First-principles data

According to PBEsol on HSE06 geometries, a Tc-for-Hf substitution in m-HfO2 (q = -1, S = 1, approximate C1 symmetry) has a spin population summed over all Hf atoms of 0.03 electrons, a spin population summed over all O atoms of 0.35 electrons and a spin population summed over all Tc atoms of 1.61 electrons.